First-principles data

Compound & Space group & Method & Result \\
\hline
In2AlGaSe4 & P1 & HSE & calculated direct band gap 1.301 eV; optical transition energy (median) 3.930 eV \\
C5H6O2 & P2_1/c & r²SCAN & calculated direct band gap 3.110 eV \\